{"compound": "(111) slab in vacuum with 5 cation layers cut from bulk rhombohedral HfO2 (space group R3)", "system": "indices referred to a 5.1 × 5.1 × 5.1 Å cell, 1 F⁻ adsorbed on the positive surface and as many F substituting for O on the negative surface per 44 Å² cell", "method": "LDA on r2SCAN+rVV10 geometries", "remark": "not checked against measurements; it may have no barrier to the lower form; only metastable", "surface energy (mean of both faces, relative to the crystal and free HF and H2O at 0 K) [J/m2]": 0.7, "energy relative to the bulk monoclinic (P21/c) phase and free HF and H2O at 0 K [meV per cation]": 375.2, "vacuum level at the polarization's positive face minus that at its negative face [eV]": 0.48}
{"compound": "T-phase (P42/nmc) Hf0.5Zr0.5O2 (101) film with 3 layers of metal ions and vacuum on both sides", "system": "Miller indices referred to a 3.6 × 3.6 × 5.2 Å cell, alternating Hf and Zr planes, 4 H2O adsorbed per 45 Å² cell on each surface", "method": "r2SCAN on r2SCAN+rVV10 geometries", "remark": "the same calculation in r2SCAN+rVV10 missed its lab check; it may have no barrier to the lower form; only metastable", "surface energy (mean of both faces, relative to the crystal and free H2O at 0 K) [J/m2]": -0.3, "energy change from the bare film (per H2O taken up, negative if favorable) [eV]": -1.124}
{"compound": "free-standing (111) slab of cubic (Fm-3m) ZrO2 with 4 cation layers", "system": "adsorbates: none, symmetry: constrained", "method": "r2SCAN on r2SCAN+rVV10 geometries", "remark": "not checked against measurements; keeps its phase only while its symmetry is held", "surface energy (mean of both faces) [J/m2]": 1.0, "energy relative to the bulk monoclinic (P21/c) phase [meV per cation]": 528.5, "magnitude of the difference between its faces' vacuum levels [eV]": 0.00}
{"compound": "a free-standing (100) film of 3 cation layers cut from cubic (fluorite, Fm-3m) CeO2", "system": "bare", "method": "r2SCAN+rVV10", "remark": "not checked against measurements", "surface energy (mean of both faces) [J/m2]": 1.8, "energy relative to the bulk cubic (fluorite, Fm-3m) phase [meV per cation]": 1124.0, "magnitude of the difference between its faces' vacuum levels [eV]": 0.00}
{"compound": "CoSi", "space_group": "#198", "system": "(110) slab, outer planes as cut: CoSi/Si/Si/CoSi at depths of 0.0/0.6/1.0/1.6 Å", "method": "r2SCAN+rVV10//rev-vdW-DF2", "remark": "not checked against measurements", "surface energy (at mid-range chemical potentials) [J/m2]": 2.7}
{"compound": "cubic MgO (110) slab model (rock salt, Fm-3m, 10 cation layers, no substrate)", "system": "cell: 2×2, cell area: 50 Å², NH3 uptake: 2 per face per cell", "method": "r2SCAN on r2SCAN+rVV10 geometries", "remark": "not checked against measurements", "surface energy (mean of both faces, relative to the crystal and free NH3 at 0 K) [J/m2]": 1.3, "energy relative to the bulk rock salt (Fm-3m) phase and free NH3 at 0 K [meV per cation]": 200.9, "energy change from the bare film (per NH3 taken up, negative if favorable) [eV]": -1.888}
{"compound": "Rh2Si", "space_group": "Pnma", "system": "(111) surface, outer planes as cut: Si/Rh/Rh/Si at depths of 0.0/0.1/0.3/0.4 Å, axes: 5.5 × 3.9 × 7.4 Å", "method": "rev-vdW-DF2", "remark": "not checked against measurements", "surface energy (at mid-range chemical potentials) [J/m2]": 2.5, "surface energy (Si-poor limit) [J/m2]": 2.6, "surface energy (Si-rich limit) [J/m2]": 2.4}
{"compound": "a free-standing (100) film of 2 cation layers cut from θ (C2/m) Al2O3", "system": "indexed on a 11.8 × 2.9 × 5.6 Å cell, bare", "method": "LDA on r2SCAN+rVV10 geometries", "remark": "not checked against measurements", "surface energy (mean of both faces) [J/m2]": 0.9, "energy relative to the bulk α (corundum, R-3c) phase [meV per cation]": 569.9, "energy of the crystal that it was cut from relative to the bulk α (corundum, R-3c) phase [meV per cation]": 127.8, "magnitude of the difference between its faces' vacuum levels [eV]": 0.01}
{"compound": "unsupported 8-cation-layer slab model of the rutile (P42/mnm) TiO2 (110) surface", "system": "bare surfaces", "method": "r2SCAN on r2SCAN+rVV10 geometries", "remark": "not checked against measurements", "surface energy (mean of both faces) [J/m2]": 0.6, "magnitude of the difference between its faces' vacuum levels [eV]": 0.00}
{"compound": "WAl5", "space_group": "#182", "system": "(10-12) slab, outer planes as cut: Al2/Al2/Al2/AlW at depths of 0.0/0.5/1.0/1.5 Å", "method": "rev-vdW-DF2", "remark": "not checked against measurements", "surface energy (at mid-range chemical potentials) [J/m2]": 1.7, "surface energy (Al-poor limit) [J/m2]": 1.7, "surface energy (Al-rich limit) [J/m2]": 1.6}
{"compound": "TiSi", "space_group": "#62", "system": "(100) slab, outer planes as cut: Si/Si/Ti/Ti at depths of 0.0/0.6/1.4/2.4 Å, axes: 6.5 × 3.6 × 5.0 Å", "method": "RPBE//rev-vdW-DF2", "remark": "not checked against measurements", "surface energy (at mid-range chemical potentials) [J/m2]": 1.9}
{"compound": "RuAl", "space_group": "Pm-3m", "system": "(3 -1 1) surface, unreconstructed, vicinal to Al-ended (100), lowest-energy edge termination in PBEsol at midway chemical potentials, whose least coordinated atom is Al with 6 neighbours, stoichiometric", "method": "LDA on rescaled PBEsol geometries", "remark": "not checked against measurements", "surface energy (chemical potentials midway between the pure elements' limits) [J/m2]": 2.0}
{"compound": "a free-standing (10-10) film of 3 cation layers cut from wurtzite (P63mc) ZnO", "system": "bare", "method": "HSE06 on r2SCAN+rVV10 geometries", "remark": "not checked against measurements", "surface energy (mean of both faces) [J/m2]": 1.0, "energy relative to the bulk wurtzite (P63mc) phase [meV per cation]": 348.1, "magnitude of the difference between its faces' vacuum levels [eV]": 0.01}
{"compound": "Al3Sc", "system": "(221) slab, L12 structure, unreconstructed, vicinal to (111), lowest-energy edge termination in PBEsol at midway chemical potentials, whose least coordinated atom is Sc with 7 neighbours, with 0.33 more Sc atoms per period than the crystal and its terraces would have", "method": "r2SCAN+rVV10 on rescaled PBEsol geometries", "remark": "not checked against measurements", "surface energy (chemical potentials midway between the pure elements' limits) [J/m2]": 1.7}